1. amorphous In-Ga oxide (In:Ga = 1:5), O atom (bonded to 1 In and 2 Ga at 1.83 to 2.43 Å), defect-free, quenched sample 6: HSE06 on r2SCAN geometries (remark: such values missed their lab check; a learned potential made the glass) C_Q(¹⁷O) 4.65 MHz
2. amorphous In-Ga-Zn-O (In:Ga:Zn = 1:4:1), O atom (bonded to 1 In, 1 Ga and 1 Zn at 1.83 to 2.05 Å), defect-free, quenched sample 5: HSE06 on r2SCAN geometries (remark: such values missed their lab check; a learned potential made the glass) C_Q(¹⁷O) 4.05 MHz
3. amorphous In-Ga-Zn-O (In:Ga:Zn = 1:1:4), O atom (bonded to 1 In, 1 Ga and 1 Zn; 3.23 Å from the defect) at an O vacancy holding one H (charge +1; as H on metal; the missing O was bonded to 2 In and 2 Zn; nearest metals In at 1.9 Å, Zn at 2.0 Å, Zn at 2.2 Å, In at 3.0 Å and Ga at 3.0 Å): LAK on r2SCAN geometries (remark: such values missed their lab check; a learned potential made the glass) C_Q(¹⁷O) 3.33 MHz
4. amorphous In-Ga-Zn-O (In:Ga:Zn = 2:3:1), O atom (bonded to 3 Ga; 3.62 Å from the defect) at an O vacancy holding one H (charge +1; as H on metal; the missing O was bonded to 1 In, 1 Ga and 1 Zn; nearest metals In at 1.7 Å, Zn at 2.1 Å, Ga at 2.4 Å, In at 3.2 Å and In at 3.4 Å): r²SCAN (remark: such values missed their lab check; a learned potential made the glass; includes a lasting rearrangement of the glass) C_Q(¹⁷O) 6.02 MHz, EFG tensor asymmetry 0.05